Crystal	Symmetry	System	Functional	Remark	Result
wurtzite GaN	P63mc	vacancy of N, charge +2, spin 1/2, about C3v symmetry, nucleus: N with 4 Ga at 1.90 to 1.97 Å, 1.9 Å from the atom with the most spin, mean of 3 alike	HSE06	this charge is never the stable one	isotropic ¹⁴N hyperfine coupling a 4.58 MHz; axial ¹⁴N hyperfine coupling b (A∥ = a + 2b) 1.43 MHz; quadrupole coupling eQVzz/h of ¹⁴N 0.67 MHz; field-gradient asymmetry η 0.54; net spin on the atom (in its Voronoi cell) 0.027 electrons; net s spin on the atom (in its PAW sphere) 0.002 electrons
β-trisilicon tetranitride	-	B–C defect pair (B_Si–C_Si), charge +1, spin 1, about Cs symmetry, nucleus: N with 1 B at 1.57 Å and 2 Si at 1.73 Å, 2.45 Å from the atom with the most spin, mean of 2 alike	PBEsol on HSE06 geometries	-	isotropic ¹⁴N hyperfine coupling a 4.80 MHz; axial ¹⁴N hyperfine coupling b (A∥ = a + 2b) 3.19 MHz; quadrupole coupling eQVzz/h of ¹⁴N -1.80 MHz; net spin on the atom (in its Voronoi cell) 0.121 electrons
Si2N2O	Cmc21	F on O's site next to a vacancy of N, charge +1, spin 1/2, about C1 symmetry, nucleus: N with 3 Si at 1.70 to 1.71 Å, 1.7 Å from the atom with the most spin	r2SCAN on HSE06 geometries	this charge is never the stable one; in a test radical the isotropic part was over 25% off the all-electron value	isotropic ¹⁴N hyperfine coupling a 19.7 MHz; axial ¹⁴N hyperfine coupling b (A∥ = a + 2b) 2.28 MHz
w-aluminium nitride	-	Ge incorporated on the N sublattice (Ge_N), charge +1, spin 1, about Cs symmetry, nucleus: N with 4 Al at 1.87 to 1.91 Å, 3.14 Å from the atom with the most spin, mean of 2 alike	HSE06	-	isotropic ¹⁴N hyperfine coupling a 6.58 MHz; axial ¹⁴N hyperfine coupling b (A∥ = a + 2b) 2.07 MHz; quadrupole coupling eQVzz/h of ¹⁴N 0.30 MHz; field-gradient asymmetry η 0.53; net spin on the atom (in its Voronoi cell) 0.077 electrons; net s spin on the atom (in its PAW sphere) 0.005 electrons